Computed values

Crystal & Space group & System & Method & Remark & Result \\
\hline
SiC & P63mc & 4H polytype, in compression along [2-1-10], other stresses relaxed & r2SCAN meta-GGA & - & E$_{strain}$ at 12% compressive strain 294.9 meV per atom; E$_{strain}$ at 14% compressive strain 418.2 meV per atom; E$_{strain}$ at 16% compressive strain 569.1 meV per atom \\
YAG (Y$_3$Al$_5$O$_{12}$) & #230 & Ti$_{Al}$, Wyckoff 16a site, 6-fold coordinated by O, mean neighbour distance 1.92 Å & r2SCAN with HSE06 band edges & less sure for a partly filled d or f shell; the host's gap may be too narrow; this method missed its lab check & (+/0) charge transition level above the VBM 4.52 eV; (+/0) charge transition level below the CBM 1.73 eV \\
bilayer of GaSe-type Ga2SSe (Se-Ga-Ga-S from the bottom) on H-MoTe2 sliding from AbA BaaB to AbA CbbC stacking & - & stacking notation starts at the bottom, capitals mark anions, common in-plane lattice imposed on the layers & rev-vdW-DF2 & not checked against measurements; sensitive to the choice of valence shells & interlayer binding energy (in AbA BaaB stacking) 19.32 meV/Å²; sliding barrier (out of AbA BaaB stacking) 23.32 meV per unit cell; sliding barrier per area (out of AbA BaaB stacking) 2.075 meV/Å²; sliding barrier (out of AbA CbbC stacking) 7.29 meV per unit cell; peak interlayer shear stress (out of AbA BaaB stacking) 423 MPa \\
amorphous In-Zn-O with In:Zn = 1:1 & - & Zn atom (bonded to 4 O at 1.92 to 2.02 Å), defect-free, melt-quenched sample 3 & r2SCAN with semicore states & such values missed their lab check; a learned potential made the glass & ⁶⁷Zn quadrupolar coupling constant C_Q 23.0 MHz \\
Al$_3$Sc & #221 & free-standing 0.8 nm diameter [100] nanowire, 12 atoms/cell, cell formula Al$_9$Sc$_3$, 300 K, I ∥ wire axis & RPBE on rescaled r2SCAN geometries & not checked against measurements & conductance in the ballistic limit 5.07 G₀; ballistic conductance per unit area 0.765 ×10¹⁵ S/m²; ballistic conductance per area normalized to the bulk value 1.33; bulk-normalized conductivity (CRTA, same τ as bulk) 0.476 \\
the aqueous oxidation of the Ga-P bond of Ga(OH)2(H2O)-PH2 (a cluster model of GaP) by HO2⁻ & - & 3 further explicit waters, etchant at 1 mol/L, multistep oxidation & ωB97M-V/SMD//B3LYP-D4 & this method missed its lab check; B3LYP-D4 and ωB97M-V disagree, so the saddle may be misplaced; probably too high, as this functional overestimates saddles with a long O-O bond; the metal has fewer neighbors than in many solids, so may react far more easily than its film; the metal may hold too few waters; ωB97M-V's barriers on metals are below measured ones & gas-phase electronic energy component of the Gibbs free energy of activation at 25 °C 145.2 kJ/mol; implicit-solvent correction to the activation free energy at 25 °C -23.6 kJ/mol; zero-point vibrational energy (ZPVE) contribution to the Gibbs energy of activation at 25 °C -11.5 kJ/mol; thermal enthalpy component of the free energy barrier at 25 °C 2.9 kJ/mol; −TΔS‡ at 25 °C -6.2 kJ/mol \\
wurtzite ZnO & P63mc & B on Zn's site, charge +1, no free-carrier scattering, 1e20 defects/cm³ & HSE06 (partly with r2SCAN force constants) + T-matrix and Boltzmann transport & the same calculation in r2SCAN missed its lab check on dopants that give free carriers; the defect's scattering is probably a little low & in-plane (⊥ c) lattice thermal conductivity at room temperature 39.6 W m-1 K-1; phonon thermal conductivity parallel to the c-axis at room temperature 41.2 W m-1 K-1 \\
the aqueous cleavage of the Si-N bond of SiCl(OH)2-NHSiH3 (a cluster model of nitride with leftover Cl) by water & - & 3 further explicit waters, in pure water, associative path & LC-ωPBE-D3(BJ)/SMD//B3LYP-D4 & this method missed its lab check; ωB97M-V's Si-N barriers are far below those from measured etch rates & overall free-energy barrier ΔG‡ (25 °C, largest climb from the reactants or any earlier minimum) 59.3 kJ/mol; log₁₀(k$_{TST}$/s⁻¹) per bond (pure H₂O, 25 °C) 2.4 \\
beta-Si$_3$N$_4$ & - & B$_{Si}$ & HSE06 hybrid DFT & not checked against measurements & emission linewidth at room temperature for electron capture by the 0 charge state 0.70 eV \\
dissociation of adsorbed TaCl$_3$ into TaCl$_2$* and Cl* on Si-terminated TaSi$_2$(10-12) & - & - & harmonic transition-state theory on r2SCAN+rVV10//rev-vdW-DF2 & the same calculation in rev-vdW-DF2 missed its lab check on barriers; the surface itself rearranges; the saddle is mainly another motion than the bond's breaking & log10 of the rate constant of the forward reaction in s⁻¹ at 200 °C 6.5; log10 of the rate constant of the forward reaction in s⁻¹ at 300 °C 7.6; log10 of the rate constant of the forward reaction in s⁻¹ at 400 °C 8.4 \\
Os & #194 & free-standing 1.16 nm diameter [10-10] nanowire, 36-atom repeat unit & RPBE on rescaled r2SCAN geometries & not checked against measurements & formation energy per atom relative to the parent bulk crystal at 0 K 1.078 eV/atom; excess energy per unit nominal surface area at 0 K 3.52 J/m^2 \\
gas-phase dissociation NiCp(OH) → Ni(OH) + Cp & - & - & r2SCAN-D4//ωB97X-D3(BJ) & not checked against measurements & ΔE$_{diss}$(0 K) 3.67 eV \\
baddeleyite-type HfO$_2$ & - & Cr$_{Hf}$, charge +1, spin 1/2, about C1 symmetry, nucleus: O with 1 Cr at 2.08 Å and 3 Hf at 2.17 to 2.44 Å, 2.08 Å from the atom with the most spin & r2SCAN on HSE06 geometries & in a test radical the isotropic part was over 25% off the all-electron value & Fermi contact hyperfine coupling a$_{iso}$ of ¹⁷O 0.32 MHz; uniaxial hyperfine constant b of the oxygen-17 nucleus (A∥ = a + 2b) 4.61 MHz \\
an adatom of Br on free-standing monolayer 2H-MoS2 & - & - & rev-vdW-DF2 & such values missed their lab check & (+/0) charge transition level above the VBM 0.10 eV; (+/0) charge transition level below the CBM 1.62 eV; position of the +1/0 defect transition level relative to E$_{vac}$ -6.06 eV; (0/−) charge transition level above the VBM 1.13 eV; (0/−) charge transition level below the CBM 0.60 eV; position of the 0/-1 defect transition level relative to E$_{vac}$ -5.03 eV \\
amorphous InGaZnO$_4$ with 6.9 OH groups/nm² & - & N atom (bonded to 2 C and Zr, and to Ga of the surface) of intact adsorbed Zr(NMe2)4, adsorption density 0.86 nm⁻² & PBEsol ΔSCF on r2SCAN+rVV10 geometries & not checked against measurements; one small patch, and a learned potential made the glass; the surface is metastable, as it has a lower form; at best metastable, as a reacted form is lower & nitrogen 1s binding energy minus that of nitrogen bonded to 2 carbon atoms and one zirconium atom in gaseous Zr(NMe2)4 0.49 eV \\
Si & - & (Ge$_{Si}$ + H$_{i}$) complex, charge +1, atom: Ge with 1 H at 1.66 Å and 3 Si at 2.38 Å, part of the defect & r2SCAN ΔSCF & such values missed their lab check; one k-point can split like atoms by about 0.3 eV; less sure, as charge may have moved towards the hole & Ge 2p binding energy minus that of germanium substituting for silicon in charge state 0 1.00 eV; core-hole screening contribution to the Ge 2p binding-energy shift with respect to substitutional Ge_Si with charge 0 -0.01 eV \\
MoHCl$_2$⁻(g) → MoCl$_2$(g) + H⁻(g) & - & - & ωB97M-V//ωB97X-D3(BJ) & not checked against measurements & reaction energy for dissociation at 0 K 4.16 eV \\
gaseous W(CO)(N2) & - & name: carbonyl(dinitrogen)tungsten & binary-encounter-Bethe (BEB) theory on Hartree-Fock orbitals with an ωB97M-V threshold & not checked against measurements; Hartree-Fock's electronic state may differ from DFT's; a ground state's spin is unsure & maximum total electron-impact ionization cross section 11.4 Å²; E(σ$_{max}$) for electron-impact ionization 76 eV \\
bare Ir(111) & - & reaction TiCl3* → TiCl2* + Cl* (further dissociation; following TiCl4 → TiCl3* + Cl*; the grafted Ti is bonded to three Ir of the surface), 1.02 nm² cell & r2SCAN+rVV10 & - & zero-point correction to the activation barrier -0.01 eV; zero-point correction to ΔE$_{rxn}$ -0.01 eV \\
reaction hfac* → CHC(CF3)O* + CF3CO* on Rh(211) & - & hfac: hexafluoroacetylacetonate & RPBE//rev-vdW-DF2 & - & activation energy (E$_a$) relative to the adsorbed reactant state 0.41 eV \\
hydroxylated monoclinic ZrO$_2$(-111) with 4.5 bridging OH nm⁻² & - & reaction EtOH → OEt* + H* (by O-H scission; EtOH = ethanol), supercell area of 1.33 nm² & HSE06-D3(BJ)//r2SCAN+rVV10 & not checked against measurements & E(adsorbed products) − E(separated reactants) -1.17 eV \\
CCC* → C2* + C* on Al/Rh-terminated RhAl(110) & - & - & rev-vdW-DF2 & not checked against measurements & ΔE$_{rxn}$ (species adsorbed separately) 0.08 eV \\
C & #227 & (B$_{C}$ + H$_{i}$) complex, charge-state-specific ground-state geometry & DD-r2SCAN & the pair may not be bound & lowest eigenvalue of the elastic dipole tensor in charge state -2, with the Fermi level at the VBM (positive for lattice expansion) 8.5 eV; intermediate principal value of the elastic dipole tensor (positive = expansive) for charge state -2, Fermi level at the VBM 8.7 eV; largest principal elastic dipole component, q = -2, Fermi level referenced to and set at the VBM (positive sign for lattice dilation) 47.8 eV \\
WC & #187 & randomly placed C vacancies, 11.8 defects per 100 lattice sites, i.e. 24% of the C sublattice, static lattice, directionally averaged & LDA + Kubo-Greenwood on PBEsol geometries & not checked against measurements & residual resistivity ρ$_0$ 161 uOhm cm; residual resistivity per unit defect concentration 14 μΩ cm per % of sites \\